Computed values

## Na6Mg3CrSi2O12 (P1)
derived from Berry phases under strain for piezoelectricity (r2SCAN+U, with HSE06's ε∞) results
thin-film sensor figure of merit (FOM) under substrate clamping: 16.0 GV/m